Formula & Space group & System & Functional & Remark & Result \\
\hline
L13 CuPt$_3$ & - & neutral vacant Pt site (next to 4 Cu and 8 Pt), 32-atom cell & OFR2 & - & density of states within about 0.4 eV of the Fermi level 1.005 states/eV per atom \\
Sc2Fe3Ir & P63/mmc & Cr substituting for Fe, 1 in 18 & DFT-r2SCAN & doubtful & density of states within about 0.4 eV of the Fermi level 0.866 states/eV per atom; spin polarisation near the Fermi level -2.71 %; net spin moment of the cell 3.57 μB; largest spin moment on one atom 2.722 μB \\
AuGa$_4$La$_2$Rh$_3$ & P$\bar{4}$m2 & - & WC & - & density of states within about 0.4 eV of the Fermi level 0.746 states/eV per atom \\
UAsTe & P4/nmm & P substituting for Te, 1 in 8 & LDA+SOC & - & density of states within about 0.4 eV of the Fermi level 1.884 states/eV per atom; net spin moment of the cell 12.23 μB; largest spin moment on one atom 1.526 μB; largest orbital moment on one atom, in size 2.579 μB \\
Ni8AgCu4Sn3 & Pmmm & - & DFT-HSE06 & - & density of states within about 0.4 eV of the Fermi level 0.285 states/eV per atom \\
Cu$_6$GaMn & Amm2 & Cu-site Au (site 2 of 4), 1 in 24 & DFT-r2SCAN & - & density of states within about 0.4 eV of the Fermi level 0.333 states/eV per atom; net spin moment of the cell 0.086 μB; largest spin moment on one atom 4.067 μB \\
Ir$_3$Rh$_2$ & I4/mmm & neutral vacant Ir site (next to 8 Ir and 4 Rh), 25-atom cell & DFT-r2SCAN & - & density of states within about 0.4 eV of the Fermi level 1.065 states/eV per atom \\
C$_5$CrMo$_2$NNb$_3$ & Cm & - & DFT-HSE06 & not the ground state; doubtful: the cell isn't fully relaxed & density of states within about 0.4 eV of the Fermi level 0.303 states/eV per atom; spin polarisation near the Fermi level 9.28 %; largest spin moment on one atom 2.424 μB; energy of mixing from Nb3Mo2CrN6 and Nb3Mo2CrC6 in the C2/m structure -39.14 meV/atom \\
inverse perovskite InLa$_3$N & - & - & r²SCAN+rVV10 & - & density of states within about 0.4 eV of the Fermi level 0.481 states/eV per atom \\
Co$_3$Cu & P3m1 & - & BEEF-vdW & - & density of states within about 0.4 eV of the Fermi level 0.869 states/eV per atom; spin polarisation near the Fermi level -63.20 %; largest spin moment on one atom 1.650 μB \\
Cl$_{10}$K$_4$OW$_2$ & Fmmm & Cl-site S (3-fold site), 1 in 20 & r²SCAN+SOC & - & density of states within about 0.4 eV of the Fermi level 0.438 states/eV per atom \\
BiCu$_6$O$_8$ & Fm$\bar{3}$m & neutral vacant Cu site, 30-atom cell & DFT-PBEsol & - & density of states within about 0.4 eV of the Fermi level 0.522 states/eV per atom \\
Ir$_3$Sc$_5$ & P$\bar{1}$ & - & DFT-r2SCAN & - & density of states within about 0.4 eV of the Fermi level 0.670 states/eV per atom \\
Ir$_3$Rh & P4/mmm & - & MVS & - & density of states within about 0.4 eV of the Fermi level 0.963 states/eV per atom \\
AlLa$_3$O & Pm$\bar{3}$m & neutral H interstitial, 40-atom cell & r²SCAN+SOC & - & density of states within about 0.4 eV of the Fermi level 0.652 states/eV per atom \\
fct CoPt & - & Pt-site Be, 1 in 16 & DFT-PBEsol & - & density of states within about 0.4 eV of the Fermi level 1.176 states/eV per atom; spin polarisation near the Fermi level -55.91 %; net spin moment of the cell 34.19 μB; largest spin moment on one atom 1.825 μB \\
Fe$_2$PdPt & P2/m & Pt-site Zn, 1 in 8 & HSE03 & - & density of states within about 0.4 eV of the Fermi level 0.411 states/eV per atom; spin polarisation near the Fermi level -55.08 %; net spin moment of the cell 57.01 μB; largest spin moment on one atom 3.450 μB \\
Al$_2$Ga$_6$N$_7$P & P3m1 & neutral vacant N site (site 4 of 7), 48-atom cell & r²SCAN+D3(BJ) & - & density of states within about 0.4 eV of the Fermi level 0.088 states/eV per atom \\
BiMo$_6$Se$_8$ & R$\bar{3}$ & Se-site Br (4-fold site), 1 in 16 & OFR2 & doubtful: the cells may differ in a second way, such as a distortion that only some of them made, so their differences needn't come from the stated change & density of states within about 0.4 eV of the Fermi level 0.338 states/eV per atom \\
HfNiP & Pnma & neutral vacant Ni site, 24-atom cell & DFT-HSE06 & - & density of states within about 0.4 eV of the Fermi level 0.327 states/eV per atom \\
rock-salt ScSe & Fm-3m & - & DFT-HSE06 & - & density of states within about 0.4 eV of the Fermi level 0.460 states/eV per atom \\
CoGe$_2$RuSr & I$\bar{4}$m2 & - & DFT-r2SCAN & - & density of states within about 0.4 eV of the Fermi level 0.497 states/eV per atom \\
TaGe$_2$ (tantalum digermanide) & P3$_1$12 & neutral vacant Ge site, 27-atom cell & SOGGA & - & density of states within about 0.4 eV of the Fermi level 0.333 states/eV per atom \\
MoO$_6$Sn$_2$ & P4$_2$/mnm & - & DFT-PBEsol & - & density of states within about 0.4 eV of the Fermi level 0.348 states/eV per atom; spin polarisation near the Fermi level 24.36 %; largest spin moment on one atom 0.607 μB \\